Computed values

Hf6CoGa2 (P-62m); LDA; calculated band-gap energy 0.0 eV
Ru3AlCo3 (R3m), -2.4% uniaxial strain along [0001]; PBEsol (remark: not the ground state); mean ε_trans 0.605 %
K2HgSiTe4 (I-42m), +0.75% uniaxial strain along [001]; r2SCAN; electron effective mass m* 0.35 m0
C4H3BrN2 (P21/c), at 6 GPa; DD-PBE0; calculated band-gap energy 4.9 eV
PtHg5 (P-62m); RPA@r2SCAN (remark: doubtful: it includes the strain energy of another functional's geometry); formation energy from the elements 0.1 eV per atom
Cd4HgSeTe4 (I4mm); HSE06; atomic volume 27 A^3/atom
TiSi2-type RuAl2; r2SCAN; calculated Eg (direct) 1.327 eV
Zr4VC4 (I4/m); PET-OMat-S (machine-learned potential); formation energy from the elements -0.7 eV per atom
LaCu2AsP (Cmcm); MGGAC; N(E) within ~0.4 eV of EF 0.356 states/eV per atom
Fr2KI3 (P-3m1), P3m1 order with 33% unlike pairs; PBEsol; ΔE relative to the P-3m1 ordered structure (33% unlike pairs) -0.009 meV/atom
Ni3Co4Ga (P4/mmm); MACE-MPA-0 (machine-learned potential); bulk modulus B 189 GPa
Mg2Y3 (P4/mmm), at 6 GPa; r2SCAN+rVV10; N(E) within ~0.2 eV of EF 1.172 states/eV per atom
AgCd2InS4 (Cm); r2SCAN; atomic volume 25 A^3/atom
CrFe2Ni9 (P4/mmm); PBEsol; elastic stiffness constant C13 179.0 GPa; elastic stiffness constant C33 324.4 GPa; elastic stiffness constant C44 153.8 GPa; maximum site-projected spin moment 2.934 Bohr magnetons; Poisson's ratio (Hill) 0.286; speed of sound (longitudinal, polycrystalline) 6.479 km s⁻¹
Mg2GeSn3O6 (Cm); HSE06; calculated Eg (direct) 2.473 eV
La3GeS2 (C2/m), C2/m order; r2SCAN; D_calc 5.574 g/cm³; nearest-neighbor distance averaged over all atoms 3.013 angstrom; a-axis lattice constant 7.408 angstrom; b-axis length 12.82 angstrom; lattice parameter c 7.368 angstrom; β (conventional cell) 109.6 deg